First-principles data

Y5Co2Te2 [Cmcm]
functional: r2SCAN+rVV10
elastic constant (C44): 42.3 GPa
elastic constant (C55): 32.3 GPa
elastic constant (C66): 43.7 GPa